DFT results

| Crystal | Symmetry | Functional | Rh 4d contribution to N(E$_{F}$) in states per eV per Rh atom | Cu 3d contribution to N(E$_{F}$) in states per eV per Cu atom | Zn 3d contribution to N(E$_{F}$) in states per eV per Zn atom |
|---|---|---|---|---|---|
| tetragonal intermetallic RhCuZn$_{2}$ | I4/mmm | r²SCAN | 0.35 | 0.058 | 0.009 |